{"formula": "alpha-aluminium oxide", "sg": "R-3c", "case": "C_Al center, net spin 1 μB at charge -2 and 2 μB at charge -3", "xc": "DD-r²SCAN", "remark": "one charge is never the lowest (negative U); the spin is unsure", "(3-/2-) level relative to the valence band maximum [eV]": 6.91, "(3-/2-) level's depth below the conduction band minimum [eV]": 3.24}
{"formula": "monoclinic ZrO2", "sg": "P21/c", "case": "C on O's site next to Mg on Zr's site, in its lowest form at each charge", "xc": "DFT (r2SCAN)", "remark": "its two charges lie on unlike sites or axes; not checked against measurements", "(0/2+) level relative to the valence band maximum [eV]": 2.72, "d(E_T − E_V)/dp, +2/0 level [meV/GPa]": 9, "pressure coefficient of the depth of the (+2/0) charge transition level below the conduction band edge [meV/GPa]": -8}